DFT results

formula & functional & remark & result \\
\hline
a-Al2O3-La2O3-HfO2-TiO2 (28.1 mol% Al2O3, 28.1 mol% La2O3 and 9.4 mol% TiO2, balance HfO2) & r²SCAN with HSE06's shift & a learned potential made the glass & theoretical E_Tauc 5.10 eV; refractive index at a wavelength of 633 nm 1.947 \\
amorphous Hf55Al26Ba19 oxide & r²SCAN with HSE06's shift & a learned potential made the glass & theoretical E_Tauc 5.59 eV; refractive index at a wavelength of 633 nm 1.927 \\
amorphous Si52Y37Al11 oxide & r²SCAN with HSE06's shift & a learned potential made the glass & theoretical E_Tauc 6.42 eV; refractive index at a wavelength of 633 nm 1.694 \\
a-Hf0.81Ti0.19O2 & r²SCAN with HSE06's shift & a learned potential made the glass & theoretical E_Tauc 4.49 eV; refractive index at a wavelength of 633 nm 2.154 \\
a-Zr0.8Mg0.12Sr0.08OxNy (N/(N+O) = 0.17) & r²SCAN with HSE06's shift & a learned potential made the glass & theoretical E_Tauc 3.96 eV; refractive index at a wavelength of 633 nm 2.224 \\
a-Ta2O5-GeO2-TiO2 (27 mol% GeO2 and 14.3 mol% TiO2, balance Ta2O5) & r²SCAN with HSE06's shift & a learned potential made the glass & theoretical E_Tauc 4.65 eV; refractive index at a wavelength of 633 nm 2.055 \\
a-Hf0.76Al0.24OxNy (N/(N+O) = 0.16) & r²SCAN with HSE06's shift & a learned potential made the glass & theoretical E_Tauc 4.28 eV; refractive index at a wavelength of 633 nm 2.139 \\
a-As13Ge22Te65 & r²SCAN with HSE06's shift & a learned potential made the glass; this method failed a lab check: Tauc gap, between like materials & theoretical E_Tauc 0.637 eV \\
a-Sb32Si13Te55 & r²SCAN with HSE06's shift & a learned potential made the glass; this method failed a lab check: Tauc gap, between like materials & theoretical E_Tauc 0.850 eV \\
a-SiO2-B2O3-Na2O-P2O5 (13.9 mol% B2O3, 7.6 mol% Na2O and 5.1 mol% P2O5, balance SiO2) & r²SCAN with HSE06's shift & a learned potential made the glass & theoretical E_Tauc 7.36 eV; refractive index at a wavelength of 633 nm 1.477 \\
amorphous Sb28Ge10Se42S20 & r²SCAN with HSE06's shift & a learned potential made the glass; this method failed a lab check: Tauc gap, between like materials & theoretical E_Tauc 1.75 eV \\
amorphous Al39Hf34Sr27 oxide & r²SCAN with HSE06's shift & a learned potential made the glass & theoretical E_Tauc 5.68 eV; refractive index at a wavelength of 633 nm 1.833 \\
a-ZrO2-MgO-La2O3 (31.2 mol% MgO and 7.5 mol% La2O3, balance ZrO2) & r²SCAN with HSE06's shift & a learned potential made the glass & theoretical E_Tauc 5.24 eV; refractive index at a wavelength of 633 nm 2.061 \\
a-Ge43Se21Te36 & r²SCAN with HSE06's shift & a learned potential made the glass; this method failed a lab check: Tauc gap, between like materials & theoretical E_Tauc 0.573 eV \\
a-Zr0.81Hf0.12Mg0.07O1.93 & r²SCAN with HSE06's shift & a learned potential made the glass & theoretical E_Tauc 5.11 eV; refractive index at a wavelength of 633 nm 2.156 \\
amorphous Nb52Ti48 oxide & r²SCAN with HSE06's shift & a learned potential made the glass & theoretical E_Tauc 4.13 eV; refractive index at a wavelength of 633 nm 2.304 \\